Computed values

amorphous HfO2 with 6.7 OH per nm², after adsorbing 1.7 HF per nm², 1.20 nm² cell; r²SCAN+rVV10 (remark: a rebuilt layer, which a real surface needn't reach; from a provisional projection; one patch of a glass that a learned potential made); mean ICOHP of the intact Hf–O back bonds before modification, for surface Hf bonded to 1 F of the added atoms: -4.81 eV; mean ICOHP of the intact Hf–O back bonds after modification, for surface Hf bonded to 1 added F: -4.39 eV
a rearranged form of amorphous Al2O3 with OH, after replacing 3.6 OH per nm² by Cl, 1.11 nm² cell; r²SCAN+rVV10 (remark: a rebuilt layer, which a real surface needn't reach; from a provisional projection; one patch of a glass that a learned potential made); mean ICOHP of the intact Al–O back bonds before modification, for surface Al bonded to 1 Cl of the added atoms: -5.55 eV; mean ICOHP of the intact Al–O back bonds after modification, for surface Al bonded to 1 added Cl: -5.04 eV
rearranged model of amorphous InGaZnO4 with OH termination in which fluorine replaces 5.2 OH groups per square nanometer, 1.16 nm² surface cell; r²SCAN+rVV10 (remark: from a provisional projection; one patch of a glass that a learned potential made); mean ICOHP of the intact Ga–O back bonds before modification, for surface Ga bonded to 1 F of the added atoms: -5.75 eV; mean ICOHP of the intact Ga–O back bonds after modification, for surface Ga bonded to 1 added F: -5.81 eV
initially bare rutile TiO2(110), after replacing 7.8 O per nm² by 2 Cl each, 1.15 nm² cell; r²SCAN+rVV10 (remark: a rebuilt layer, which a real surface needn't reach; from a provisional projection; sensitive to the slab's thickness); mean ICOHP of the intact Ti–O back bonds before modification, for surface Ti bonded to 1 Cl of the added atoms: -4.34 eV; mean ICOHP of the intact Ti–O back bonds after modification, for surface Ti bonded to 1 added Cl: -4.57 eV
initially bare wurtzite ZnO(10-10), after replacing 0.7 O per nm² by 2 F each, 1.34 nm² cell; r²SCAN+rVV10 (remark: from a provisional projection); mean ICOHP of the intact Zn–O back bonds before modification, for surface Zn bonded to 1 F of the added atoms: -2.12 eV; mean ICOHP of the intact Zn–O back bonds after modification, for surface Zn bonded to 1 added F: -2.16 eV
reconstruction of the clean β-phase Ga2O3 (010) face, after HF adsorption (10.2 molecules nm⁻²), 1.37 nm² surface cell; r²SCAN+rVV10 (remark: a rebuilt layer, which a real surface needn't reach; from a provisional projection); mean ICOHP of the intact Ga–O back bonds before modification, for surface Ga bonded to 1 F of the added atoms: -5.11 eV; mean ICOHP of the intact Ga–O back bonds after modification, for surface Ga bonded to 1 added F: -4.95 eV
SiO2(101) (α-cristobalite, 4.9 single silanols per nm² as prepared) after adsorption of HCl to a coverage of 0.6 per nm², 1.63 nm² surface cell; r²SCAN+rVV10 (remark: from a provisional projection); mean ICOHP of the intact Si–O back bonds before modification, for surface Si bonded to 1 Cl of the added atoms: -9.00 eV; mean ICOHP of the intact Si–O back bonds after modification, for surface Si bonded to 1 added Cl: -8.94 eV
initially bare bixbyite In2O3(111) surface after replacement of 0.6 O/nm² with Br (2 Br per O replaced), 1.78 nm² surface cell; r²SCAN+rVV10 (remark: from a provisional projection); mean ICOHP of the intact In–O back bonds before modification, for surface In bonded to 1 Br of the added atoms: -3.55 eV; mean ICOHP of the intact In–O back bonds after modification, for surface In bonded to 1 added Br: -3.66 eV
initially clean monoclinic ZrO2(-111) with 1.5 O per nm² each replaced by 2 Br, 1.33 nm² surface cell; r²SCAN+rVV10 (remark: from a provisional projection); mean ICOHP of the intact Zr–O back bonds before modification, for surface Zr bonded to 1 Br of the added atoms: -3.97 eV; mean ICOHP of the intact Zr–O back bonds after modification, for surface Zr bonded to 1 added Br: -4.04 eV